Relaxed structures from a DFT study of an O vacancy near the interface of amorphous HfO2 on monolayer WSe2

They can include metastable forms and reference structures, such as a clean host or a free molecule. Learned potentials proposed many of the starting structures, and made any amorphous part.

A periodic cell (H16Hf100O207Se64W32, charge +2), relaxed in HSE06+D3(BJ):
419
Lattice="13.1978 11.4296 0 -13.1978 11.4296 0 0 0 20.1295" pbc="T T T"
Se -2.871 3.552 1.541
Se -4.556 6.446 1.544
Se 8.66 12.127 1.53
Se 6.976 14.99 1.522
Se 3.652 3.534 1.627
Se 0.385 3.555 1.587
Se -1.238 6.412 1.578
Se 2.026 6.417 1.608
Se 5.287 6.402 1.591
Se -9.557 9.316 1.625
Se -6.201 9.316 1.602
Se -2.889 9.294 1.582
Se 0.385 9.277 1.589
Se 3.643 9.304 1.606
Se 6.991 9.287 1.562
Se 10.303 9.276 1.573
Se -11.185 12.116 1.629
Se -4.55 12.131 1.576
Se -1.253 12.134 1.592
Se 2.013 12.125 1.608
Se 11.956 12.133 1.587
Se -7.883 12.162 1.642
Se 5.313 12.156 1.586
Se -6.229 14.98 1.577
Se -2.883 14.978 1.571
Se 0.383 14.985 1.588
Se 3.647 14.971 1.604
Se -1.251 17.842 1.577
Se -4.564 17.854 1.556
Se 2.021 17.857 1.607
Se 5.283 17.858 1.573
Se 0.384 20.706 1.599
W -1.267 2.608 3.237
W -6.213 5.472 3.167
W -2.908 5.46 3.189
W 0.377 5.46 3.245
W -4.549 8.34 3.215
W -1.262 8.317 3.235
W 2.024 8.325 3.249
W 5.321 8.343 3.2
W 8.639 8.333 3.205
W -7.878 8.351 3.215
W -2.905 11.188 3.242
W 7.003 11.201 3.196
W 10.289 11.186 3.217
W -4.546 14.039 3.214
W -1.263 14.035 3.246
W 8.652 14.043 3.165
W 5.34 14.065 3.219
W -6.213 16.898 3.206
W -2.909 16.891 3.211
W 0.372 16.893 3.243
W 3.658 16.885 3.237
W -1.266 19.743 3.237
W 2.002 2.592 3.267
W 3.65 5.457 3.255
W -12.827 11.169 3.274
W -9.533 11.192 3.289
W -6.195 11.209 3.255
W 0.379 11.171 3.261
W 3.674 11.192 3.254
W 2.015 14.024 3.26
W -7.872 14.068 3.267
W 2.023 19.758 3.264
Se -4.566 6.41 4.827
Se 5.333 6.435 4.838
Se 6.983 9.293 4.846
Se 8.642 12.159 4.846
Se 7.034 15.011 4.81
Se -4.563 17.854 4.846
Se 5.343 17.852 4.818
Se -2.935 3.571 4.852
Se 0.355 3.566 4.91
Se 3.636 3.561 4.899
Se -1.287 6.407 4.883
Se 2.007 6.426 4.899
Se -9.51 9.269 4.91
Se -6.208 9.277 4.874
Se -2.909 9.273 4.89
Se 0.376 9.26 4.908
Se 3.693 9.277 4.878
Se 10.274 9.281 4.877
Se -11.19 12.127 4.938
Se -1.266 12.134 4.908
Se 2.028 12.121 4.918
Se 11.909 12.138 4.9
Se -7.848 12.17 4.931
Se -4.54 12.156 4.897
Se 5.374 12.163 4.876
Se -6.169 15.009 4.86
Se -2.918 15.002 4.88
Se 0.369 14.999 4.903
Se 3.674 14.981 4.885
Se -1.282 17.841 4.892
Se 2.013 17.842 4.894
Se 0.365 20.687 4.918
H -7.151 6.544 6.973
H 5.457 6.866 7.07
H 2.955 16.669 7.149
O -7.861 15.028 7.211
O 5.572 14.892 7.257
H -4.852 18.402 7.346
H -4.811 7.058 7.383
H 0.334 11.611 7.548
H 2.299 5.332 7.641
H -12.898 11.597 7.632
O 3.157 5.768 7.709
O 0.996 13.562 7.716
O 3.558 17.225 7.652
O -2.245 2.617 7.793
O 3.421 9.243 7.832
O 0.083 10.709 7.765
O 0.088 22.097 7.794
O 0.886 1.94 7.884
O -6.999 6.364 7.911
Hf -7.523 13.245 7.931
O -2.233 13.815 7.925
O 5.41 6.737 8.03
O 8.206 7.619 8.047
Hf 5.97 13.09 7.992
O -4.822 7.752 8.051
O -9.646 8.897 8.081
O 4.029 12.42 8.159
O -5.904 12.235 8.301
O 7.969 12.628 8.295
O 0.069 4.934 8.424
O 1.135 7.656 8.519
O -9.115 12.15 8.486
O -0.16 16.444 8.469
O 0.91 19.116 8.502
Hf -0.493 14.545 8.581
Hf -0.547 3.105 8.685
Hf 4.791 4.74 8.734
Hf 5.126 16.094 8.711
Hf 3.15 7.575 8.819
O -1.283 8.456 8.853
O 5.984 11.133 8.925
Hf 2.838 18.703 8.911
O -1.429 20.03 8.928
O -2.513 6.174 8.962
Hf 2.452 13.335 9.006
O -2.658 17.79 8.952
Hf 9.77 13.309 9.126
O -7.292 9.704 9.236
Hf 4.057 10.466 9.226
Hf -10.89 13.175 9.203
O 3.183 3.592 9.314
Hf 0.469 9.528 9.25
O 3.306 15.234 9.29
Hf -3.348 19.664 9.349
Hf 0.389 20.986 9.341
Hf -6.568 7.855 9.368
Hf -3.172 8.028 9.369
Hf -9.323 10.264 9.423
Hf -0.389 6.558 9.491
Hf -0.652 18.089 9.454
Hf 6.698 7.51 9.573
O 9.79 11.045 9.6
O 2.135 11.393 9.631
Hf -3.167 13.444 9.565
O -7.453 14.332 9.603
O -4.464 15.133 9.558
O 8.872 15.058 9.639
O 5.887 14.13 9.658
O 5.038 8.65 9.783
O -11.257 11.205 9.772
O -4.897 9.13 9.95
O 8.017 9.134 9.913
Hf -5.415 11.098 9.873
Hf 7.743 11.161 9.874
O -3.381 11.3 9.853
O 4.658 18.305 9.917
O 6.312 5.514 10.076
O 3.838 6.036 10.244
O 11.55 12.818 10.15
O 0.816 14.317 10.195
O 0.871 2.81 10.319
O 2.382 8.99 10.288
O 6.431 16.58 10.268
O -1.409 12.742 10.368
O -1.944 15.044 10.354
O 2.372 20.332 10.363
O -1.591 3.822 10.452
Hf -3.176 5.104 10.619
Hf -3.356 16.594 10.563
O 1.974 17.583 10.575
O 1.348 6.122 10.739
O -4.423 18.427 10.774
O -4.179 6.944 10.89
O -0.054 10.69 10.93
O -4.955 12.898 10.885
Hf -5.993 14.721 10.941
Hf 2.242 4.395 11.03
O -0.016 8.184 11.022
O 8.398 12.773 10.991
Hf 7.289 14.747 11.036
O -0.003 19.417 11.039
O -0.277 22.067 11.045
O 3.058 13.378 11.124
Hf 2.313 15.654 11.085
O -2.617 9.01 11.198
O -10.198 13.028 11.214
O -1.557 6.223 11.304
Hf 11 11.191 11.297
O -1.659 17.533 11.28
O -2.748 20.374 11.253
O -8.903 10.617 11.431
O 4.184 10.824 11.356
O -6.691 7.887 11.485
Hf -1.987 11.045 11.483
O 6.418 7.728 11.719
O -6.108 10.498 11.705
O 7.03 10.457 11.701
Hf 1.816 11.286 11.705
Hf -0.598 14.06 11.832
Hf 5.352 17.546 11.832
Hf -0.576 2.707 11.889
Hf 5.095 6.048 11.897
Hf 1.768 7.82 11.915
Hf -11.55 11.169 11.925
Hf 1.832 19.187 12.046
O -4.339 4.291 12.1
Hf -4.625 8.704 12.091
O -4.42 15.742 12.051
Hf 8.408 8.718 12.153
O 3.87 16.218 12.165
O -6.944 13.306 12.278
O 6.358 13.33 12.3
O 3.69 4.6 12.389
O 3.79 7.791 12.414
Hf 4.457 12.718 12.409
O 0.825 15.625 12.393
O -6.905 15.894 12.423
O 0.904 4.139 12.506
Hf 5.232 9.371 12.518
Hf -8.818 12.611 12.538
O 3.888 19.253 12.474
Hf -1.387 7.705 12.601
O 11.218 12.741 12.641
Hf -1.482 19.1 12.61
Hf -7.821 9.323 12.667
O 0.773 12.749 12.674
O 6.327 15.848 12.655
O 0.697 1.243 12.836
O -1.949 12.686 12.788
O 1.544 9.657 12.921
O 9.374 10.643 12.884
O -3.812 10.674 12.9
O 1.417 20.908 13.047
Hf -5.565 11.927 13.155
Hf 7.666 11.914 13.159
O -1.513 15.167 13.284
O -1.225 9.729 13.421
O 2.984 11.739 13.371
O 0.484 18.383 13.379
O -1.336 3.696 13.472
O 0.554 7.227 13.453
O -3.285 8.099 13.533
O -10.271 11.554 13.489
O 5.58 11.298 13.575
O -3.481 19.526 13.597
O -5.931 8.879 13.699
O -7.584 11.262 13.652
O -4.674 13.679 13.728
O 7.081 8.984 13.753
O 8.612 13.627 13.779
O -1.177 20.798 13.769
O 3.775 14.047 13.867
Hf -5.426 15.654 13.857
O -9.525 13.88 14.02
Hf 7.964 15.636 13.951
O 5.457 17.846 13.96
O -1.574 6.229 14.124
O 5.073 6.249 14.056
Hf -0.102 16.486 14.073
O -5.317 17.65 14.103
O -1.826 17.678 14.091
O -5.032 6.209 14.189
Hf -2.614 2.355 14.281
Hf 0.208 5.089 14.273
Hf -2.725 13.876 14.275
Hf 4.56 15.84 14.34
Hf 1.964 13.157 14.438
Hf 4.162 4.355 14.476
O 2.976 17.026 14.529
O 2.491 5.584 14.593
O 4.677 9.014 14.555
Hf -11.324 12.957 14.588
O -8.261 8.995 14.671
Hf 0.51 9.741 14.688
Hf 10.344 9.907 14.841
Hf -2.856 10.039 14.785
O 0.606 14.59 14.807
O 0.75 3.173 14.989
Hf 6.488 7.552 15.049
O -7.048 15.253 14.993
O -3.544 4.139 15.136
O -5.536 11.361 15.124
O 7.629 11.419 15.132
O -3.646 15.715 15.055
Hf 0.45 20.774 15.138
Hf -3.245 6.47 15.18
Hf 3.29 7.335 15.22
Hf -6.345 7.535 15.169
O 10.49 11.955 15.152
O 6.414 15.37 15.174
Hf -3.549 17.907 15.17
Hf 3.692 18.722 15.223
O -3.01 12.105 15.279
O 1.351 11.404 15.355
Hf 5.56 10.767 15.538
O -11.953 11.227 15.544
Hf -7.568 10.729 15.627
O 1.731 8.565 15.731
O 2.298 20.081 15.7
O -1.095 10.417 15.812
O -2.871 8.349 15.953
O -1.756 14.064 16.112
O -0.101 16.632 16.067
O -2.902 19.649 16.054
O -1.18 21.593 16.136
O -1.67 2.531 16.156
O -0.041 5.207 16.328
O 4.997 7.158 16.344
O -7.81 6.977 16.377
O 7.844 7.054 16.4
O 2.295 13.596 16.432
O 4.171 4.032 16.549
O 4.331 15.399 16.477
O 2.333 2.056 16.561
O -4.997 6.926 16.576
O 6.502 9.392 16.627
O 0.102 19.298 16.644
O -6.514 9.36 16.659
O 6.037 12.537 16.694
O -7.13 12.593 16.654
O 3.956 11.111 16.793
O -5.071 14.266 16.82
O -2.732 5.62 16.915
O 9.552 10.54 16.936
O -9.146 11.08 16.891
Hf -4.862 12.194 16.926
Hf 0.199 14.685 16.859
Hf 0.209 3.212 17.028
O 2.759 6.659 17.038
O -3.461 10.563 17.031
Hf 8.228 12.137 17.015
O 8.139 14.216 16.968
Hf -7.025 14.777 16.987
O 3.138 18.032 17.047
Hf 11.44 11.928 17.08
Hf -1.784 11.988 17.081
O -3.37 17.202 17.127
Hf 6.248 14.875 17.156
Hf -3.11 3.618 17.279
Hf -3.136 15.159 17.348
O -0.611 7.96 17.383
Hf 1.938 11.628 17.38
Hf -11.248 11.583 17.509
O 0.083 12.66 17.534
O 0.084 1.14 17.66
Hf -0.591 17.661 17.833
Hf 1.9 19.461 17.782
Hf 1.456 7.991 17.897
Hf -2.449 8.857 17.884
O 9.954 12.954 17.941
O -6.814 16.584 17.875
Hf -2.731 20.338 17.946
O -3.223 13.074 17.986
Hf 3.221 14.633 18.016
Hf 3.211 3.122 18.149
Hf -0.965 6.005 18.127
O -1.313 15.658 18.102
O 6.558 16.565 18.128
Hf 4.586 6.486 18.158
Hf -5.168 17.777 18.236
Hf 4.9 17.883 18.237
O -1.328 3.951 18.298
O 1.349 9.989 18.257
O 1.42 15.321 18.255
O 1.491 21.342 18.346
Hf 5.023 11.97 18.429
O 1.406 3.69 18.497
Hf -4.768 6.589 18.492
O -5.855 11.493 18.519
Hf -8.098 11.981 18.47
Hf 6.839 9.367 18.602
Hf -6.189 9.459 18.642
O -1.401 10.508 18.616
O 7.269 11.396 18.599
O -7.957 14.057 18.644
O 8.692 8.336 18.717
H -0.441 10.371 18.743
O 3.069 12.64 18.739
O 5.199 14.029 18.674
O -4.351 8.653 18.756
O 11.51 10.531 18.757
O -1.833 18.848 18.763
O -4.116 4.597 18.915
O -2.59 7.043 18.891
O 6.28 7.433 18.885
O 3.445 8.044 18.934
O -10.049 12.578 18.864
O 0.963 18.116 18.87
O 3.786 19.514 18.913
O 0.722 6.566 19.037
O -6.613 7.487 18.977
O -4.333 15.941 18.984
O 3.553 5.006 19.149
O 3.682 16.433 19.121
H -0.798 21.798 19.092
H -8.987 8.922 19.217
H 3.905 8.875 19.186
O 5.1 10.118 19.185
H 2.786 16.804 19.216
H 2.632 5.293 19.299
O -7.946 10.187 19.298
H 8.447 15.501 19.41
H -4.827 15.374 19.584

A periodic cell (H16Hf100O207Se64W32, charge +1, net moment 1 μB), relaxed in HSE06+D3(BJ):
419
Lattice="13.1978 11.4296 0 -13.1978 11.4296 0 0 0 20.1295" pbc="T T T"
Se -4.578 6.418 1.544
Se -6.234 14.957 1.548
Se 6.952 14.96 1.549
Se -4.565 17.842 1.55
Se -2.897 3.525 1.55
Se 0.36 3.529 1.566
Se 3.632 3.507 1.593
Se -1.268 6.397 1.562
Se 2 6.409 1.589
Se 5.277 6.396 1.561
Se -9.576 9.283 1.632
Se -6.221 9.282 1.588
Se -2.909 9.27 1.583
Se 0.368 9.263 1.596
Se 3.629 9.299 1.611
Se 6.992 9.278 1.571
Se 10.295 9.259 1.578
Se -11.202 12.084 1.614
Se -7.903 12.128 1.617
Se -4.557 12.11 1.567
Se -1.263 12.116 1.607
Se 1.999 12.104 1.633
Se 5.296 12.131 1.614
Se 8.64 12.105 1.552
Se 11.933 12.102 1.586
Se 3.63 14.939 1.629
Se -2.894 14.954 1.574
Se 0.369 14.96 1.61
Se -1.257 17.814 1.593
Se 2 17.826 1.625
Se 5.261 17.823 1.589
Se 0.372 20.672 1.607
W -1.283 2.581 3.231
W 1.987 2.57 3.242
W -6.229 5.447 3.184
W -2.924 5.439 3.191
W 0.349 5.435 3.222
W 3.637 5.431 3.214
W -7.895 8.325 3.218
W -4.57 8.314 3.213
W -1.279 8.291 3.233
W 5.308 8.325 3.193
W 8.63 8.313 3.211
W -6.209 11.184 3.234
W -2.924 11.166 3.244
W 6.989 11.178 3.22
W 10.274 11.162 3.231
W -7.887 14.045 3.235
W -4.568 14.017 3.207
W 5.319 14.038 3.249
W 8.633 14.018 3.188
W -6.23 16.876 3.177
W -2.924 16.867 3.213
W -1.281 19.718 3.247
W 2.011 8.308 3.253
W -12.841 11.146 3.27
W 0.36 11.149 3.28
W -9.548 11.167 3.281
W 3.659 11.167 3.282
W -1.283 14.012 3.262
W 1.997 14 3.286
W 0.353 16.864 3.266
W 3.639 16.856 3.256
W 2.009 19.731 3.28
Se -4.578 6.39 4.833
Se 5.312 6.404 4.805
Se -6.2 14.992 4.841
Se 7.015 14.989 4.838
Se -4.59 17.823 4.836
Se 5.326 17.834 4.83
Se -2.941 3.549 4.859
Se 0.345 3.546 4.888
Se 3.624 3.54 4.867
Se -1.299 6.381 4.879
Se 1.99 6.383 4.869
Se -2.93 9.248 4.887
Se 0.356 9.23 4.914
Se 3.682 9.239 4.902
Se -9.52 9.251 4.92
Se -6.224 9.261 4.867
Se 6.968 9.259 4.855
Se 10.262 9.256 4.888
Se -11.202 12.113 4.925
Se -4.57 12.134 4.892
Se -1.293 12.11 4.921
Se 2.008 12.095 4.943
Se 5.359 12.136 4.905
Se 8.63 12.134 4.87
Se 11.903 12.119 4.902
Se -7.853 12.152 4.903
Se -2.949 14.98 4.885
Se 0.345 14.971 4.928
Se 3.655 14.959 4.914
Se -1.307 17.817 4.906
Se 1.996 17.816 4.912
Se 0.349 20.671 4.924
H -7.285 6.577 7.028
H 5.845 6.663 7.02
H 2.834 5.802 7.086
O -7.941 14.963 7.172
H 2.889 17.163 7.163
O 5.473 14.88 7.275
H -4.729 18.515 7.288
H -4.754 7.015 7.374
H 0.356 0.36 7.535
H 0.409 11.785 7.522
O 3.511 6.14 7.681
O 0.137 10.877 7.712
O 3.576 17.526 7.73
O 0.153 22.291 7.715
O 0.918 2.12 7.761
O -2.214 2.512 7.832
O 1.033 13.554 7.759
O -6.981 6.256 7.886
O 6.138 6.321 7.874
Hf -7.465 13.237 7.911
O -2.19 13.931 7.854
O -4.826 7.706 8.041
O 8.378 7.762 7.968
Hf 6 13.158 8.071
O -10.385 9.427 8.211
O 2.809 9.43 8.198
O -9.265 12.4 8.173
O 4.05 12.417 8.268
O 8.002 12.767 8.44
O -0.094 5.081 8.472
O -0.104 16.466 8.521
Hf -0.524 3.22 8.609
O 1.04 7.698 8.559
Hf -0.449 14.576 8.592
O 1.075 19.084 8.585
Hf 4.939 4.77 8.709
Hf 5.058 16.131 8.755
O -1.276 8.636 8.938
O 6.043 11.167 8.931
O -7.123 11.342 8.882
O -1.256 20.071 8.875
O -2.52 6.37 9.038
O -2.544 17.855 8.968
Hf 2.998 7.569 9.097
Hf 0.66 9.667 9.108
Hf -10.859 13.352 9.084
Hf 2.459 13.35 9.098
Hf 3.057 18.997 9.099
Hf 0.674 21.074 9.104
O 3.137 3.832 9.158
O -8.091 8.715 9.207
O 3.23 15.296 9.225
Hf -3.207 8.215 9.336
O 5.025 8.585 9.29
Hf -9.102 10.539 9.256
Hf 4.093 10.508 9.278
Hf 9.92 13.428 9.344
Hf -3.204 19.727 9.275
Hf -6.451 7.474 9.494
Hf 6.815 7.499 9.459
Hf -3.139 13.509 9.471
O -7.382 14.349 9.549
O -4.406 15.202 9.52
Hf -0.515 18.148 9.5
Hf -0.458 6.709 9.568
O 8.804 15.145 9.634
O 9.868 11.162 9.71
O -3.351 11.302 9.724
O 5.85 14.295 9.695
O 8.098 9.194 9.845
O -11.079 11.43 9.822
O 2.128 11.44 9.825
O -5.085 9.195 9.865
Hf -5.429 11.196 9.902
Hf 7.814 11.224 9.879
O 4.493 17.842 10.087
O 0.812 2.894 10.227
O 4.156 6.17 10.156
O -1.329 12.755 10.221
O 0.858 14.35 10.229
O 6.596 16.79 10.242
O -6.707 16.872 10.171
O -1.5 1.314 10.322
O -1.865 3.646 10.324
O -1.919 15.043 10.358
Hf -3.311 16.641 10.533
Hf -3.263 5.174 10.612
O 1.676 6.227 10.607
O 2.26 9.047 10.627
O 1.964 17.67 10.63
O 2.284 20.492 10.638
O -4.415 18.463 10.673
O -4.355 7.04 10.781
O -4.899 12.978 10.771
O -0.127 10.559 10.928
Hf -5.945 14.814 10.922
O -0.155 21.971 10.913
Hf 2.318 4.328 11.031
Hf 7.305 14.773 11.04
O 8.39 12.856 11.088
O -9.986 13.585 11.1
O 3.198 13.584 11.139
Hf 2.344 15.717 11.075
O -0.056 8.01 11.209
O -2.703 9.014 11.236
O -0.018 19.359 11.152
O -2.692 20.381 11.195
O -8.822 10.786 11.307
O 4.308 10.771 11.346
Hf -2.013 11.099 11.306
O -1.655 17.503 11.326
O -1.618 6.078 11.398
Hf 11.146 11.074 11.359
O 6.398 7.843 11.553
O -6.779 7.882 11.588
O -6.093 10.529 11.695
O 7.082 10.489 11.693
Hf -0.596 2.6 11.814
Hf -11.526 10.971 11.83
Hf -0.538 14.048 11.803
Hf 5.23 6.085 11.887
Hf 1.706 10.955 11.851
Hf 5.313 17.511 11.924
O -4.397 15.781 12.036
O -4.347 4.355 12.132
Hf 1.746 7.714 12.133
Hf 8.468 8.728 12.057
Hf -4.723 8.759 12.099
Hf 1.776 19.141 12.116
O -6.867 13.309 12.236
O 6.295 13.329 12.297
O 3.821 16.179 12.318
O 0.842 4.178 12.386
O 3.739 4.737 12.354
Hf -8.789 12.717 12.386
Hf 4.399 12.703 12.424
O 0.859 15.642 12.404
O 3.849 7.813 12.462
O -6.916 15.846 12.514
O 3.853 19.27 12.504
O 0.759 1.218 12.642
Hf -7.917 9.385 12.629
Hf 5.309 9.369 12.601
O -1.993 12.695 12.617
O 6.338 15.854 12.592
Hf -1.468 19.043 12.636
Hf -1.473 7.644 12.676
O 0.747 12.646 12.669
O 11.277 12.617 12.794
O 9.389 10.638 12.874
O -3.839 10.669 12.915
Hf 7.646 11.949 13.119
O 1.401 9.45 13.18
Hf -5.564 11.928 13.207
O 1.358 20.9 13.166
O -1.473 3.687 13.313
O -10.239 11.594 13.301
O 2.951 11.603 13.348
O -1.408 15.102 13.336
O 0.467 18.435 13.537
O -3.434 19.433 13.472
O 0.455 6.997 13.552
O -3.435 8.1 13.568
O -7.604 11.305 13.635
O 5.609 11.291 13.618
O 7.185 8.911 13.681
O -6.05 8.967 13.719
O -1.209 9.468 13.735
O -4.604 13.656 13.71
O -1.272 20.902 13.663
O 8.573 13.68 13.791
O -9.497 13.909 13.945
Hf -5.35 15.633 13.878
O 5.278 6.31 14.049
O 3.689 13.927 13.954
Hf 7.892 15.661 13.958
Hf -0.031 5.004 14.102
O -5.2 17.621 14.089
O -1.749 17.592 14.123
O 5.278 17.764 14.073
O -5.196 6.238 14.153
O -1.784 6.195 14.156
Hf -2.649 13.804 14.229
Hf 0.014 16.448 14.152
Hf -2.665 2.369 14.284
Hf 4.328 4.354 14.397
Hf -11.311 12.969 14.437
Hf 4.353 15.777 14.409
Hf 1.877 12.958 14.471
O 2.765 5.59 14.609
O 4.87 8.988 14.62
O 2.765 17.002 14.588
O -8.388 9.02 14.659
O 0.64 3.075 14.811
Hf -2.879 9.958 14.803
Hf 10.262 10.015 14.773
O 0.672 14.532 14.856
Hf 0.359 20.857 15.048
Hf 6.674 7.531 15.082
Hf -6.558 7.57 15.114
Hf 0.408 9.347 15.134
O 7.693 11.353 15.103
O -2.732 12 15.143
O -6.919 15.27 15.071
O 6.285 15.302 15.101
O -3.614 15.64 15.111
Hf -3.437 17.898 15.142
O -3.571 4.255 15.176
Hf -3.443 6.488 15.223
O -5.553 11.457 15.168
Hf 3.563 7.288 15.259
O 10.191 12.059 15.327
Hf 3.514 18.712 15.258
O -11.945 11.245 15.427
O 1.231 11.246 15.449
Hf 5.648 10.73 15.566
Hf -7.603 10.768 15.599
O 2.226 8.673 15.779
O 2.033 19.98 15.763
O -3.018 19.765 15.917
O -2.958 8.301 16.033
O -1.252 21.762 15.992
O -1.712 2.567 16.13
O -0.072 5.133 16.105
O -1.717 14.028 16.103
O -1.219 10.193 16.151
O -0.048 16.603 16.166
O -8.005 7.114 16.424
O 5.248 7.095 16.412
O -5.208 18.271 16.431
O 2.278 2.086 16.453
O 4.246 3.963 16.5
O -5.249 6.94 16.483
O 2.303 13.495 16.47
O 4.256 15.387 16.513
O 6.7 9.357 16.602
O -0.019 7.857 16.651
O -6.57 9.407 16.657
O -7.152 12.567 16.73
O 6.092 12.562 16.652
O -9.203 11.1 16.837
O 4.042 11.075 16.818
Hf 0.225 3.205 16.884
Hf 8.323 12.189 16.935
O -5.082 14.276 16.922
O 8.147 14.264 16.885
Hf 0.23 14.633 16.919
O -0.338 19.442 16.859
O -3.636 10.633 17.003
O 3.013 6.585 17.08
Hf -1.784 11.99 17.064
Hf -4.961 12.199 17.058
Hf -7.009 14.833 17.083
Hf 6.215 14.795 17.079
O -2.969 17.221 17.052
O 2.947 18.014 17.076
O -3.081 5.824 17.164
O 9.636 10.581 17.183
Hf 11.391 11.983 17.163
Hf -3.095 3.716 17.317
Hf -3.117 15.129 17.255
Hf -11.269 11.598 17.408
Hf 1.958 11.566 17.405
O 0.08 1.181 17.602
O 0.079 12.603 17.576
Hf -0.749 6.185 17.823
Hf 1.758 8.006 17.822
Hf 1.657 19.421 17.828
Hf -2.38 20.307 17.788
Hf -2.618 8.984 17.913
O -3.242 13.063 17.949
Hf -0.837 17.525 17.919
O 9.973 13.097 18.023
O -6.728 16.57 18.044
O 6.453 16.569 18.025
Hf 3.202 3.145 18.059
O -1.282 4.144 18.14
Hf 3.223 14.527 18.067
Hf 4.772 6.481 18.238
O -1.305 15.499 18.173
Hf 4.702 17.888 18.231
O 1.413 3.788 18.333
Hf -5.077 6.399 18.34
O 1.39 9.939 18.281
Hf -5.011 17.867 18.32
O 1.386 21.376 18.277
Hf 5.098 11.922 18.429
O 1.429 15.172 18.368
O 7.328 11.474 18.541
Hf -8.163 11.963 18.477
O 8.88 8.366 18.599
Hf -6.257 9.406 18.636
Hf 7.104 9.43 18.558
O -5.914 11.453 18.644
O -4.415 8.401 18.708
O 11.778 10.501 18.691
O -7.996 14.034 18.674
O 5.231 13.999 18.66
O -1.825 7.506 18.834
O -1.631 10.625 18.757
O -10.115 12.595 18.788
O 3.127 12.55 18.782
O 0.83 6.626 18.862
O 6.495 7.489 18.918
O -4.174 16.015 18.931
O 0.789 18.034 18.883
O -1.965 18.791 18.929
H -0.471 21.802 18.868
O -4.235 4.551 18.968
O -6.793 7.46 18.951
O 3.665 8.083 18.952
H -0.715 10.476 19.027
O 3.563 19.481 18.95
O 3.632 4.978 19.132
O 3.62 16.373 19.143
H 2.72 5.308 19.222
H -9.167 8.886 19.193
H 4.171 8.911 19.166
O -8.034 10.106 19.209
O 5.286 10.088 19.175
H 2.699 16.673 19.251
H -4.693 15.448 19.509
H 8.452 15.399 19.538
